Simulation summary

Calculations on Sc5CoGa4 (P4/mmm) with SevenNet-l3i5 (machine-learned potential) yield an elastic tensor component C11 of 105.4 GPa, an elastic tensor component C12 of 59.38 GPa, an elastic tensor component C13 of 72.82 GPa, an elastic tensor component C33 of 83.86 GPa and an elastic tensor component C44 of -18.27 GPa.
Calculations on MgPtZn (F-43m) with DFT (PBEsol) yield an elastic tensor component C11 of 125.0 GPa and an elastic tensor component C12 of 78.49 GPa.